Computed values

compound & system & method & remark & net areal density of Nb atoms added per cycle at 100 °C [atoms/nm²] & net areal density of Si atoms added per cycle at 100 °C [atoms/nm²] \\
\hline
NbSi$_{2}$ thermal ALD with alternating NbCl$_{5}$ and SiH$_{2}$I$_{2}$ pulses, NbCl$_{5}$ first, on Si-terminated NbSi$_{2}$(10$\bar{1}$2) & doses: 10 Pa for 2 s then 100 Pa for 10 s, with 5 s purges & a mean-field microkinetic model on optB88-vdW//rev-vdW-DF2 (worse than guessing on published processes) & this model missed its lab check; some by-products' volatility is assumed; saturation is unsure, as dense layers rebuild the surface; no growth of NbSi2; that may be false, as this functional puts deposition too far uphill; the outcome rests on a by-product's vapour pressure, which is very unsure & 0.00 & 0.00 \\